First-principles data

## GeSi<sub>2</sub>O<sub>6</sub> (C222, orthorhombic), -1% biaxial strain in the (100) plane
GGA-PBEsol results
remark: doubtful
distance from germanium to the closest atom in its first coordination shell: 1.746 Å
maximum first-shell Ge–neighbour separation r<sub>max</sub>: 1.746 Å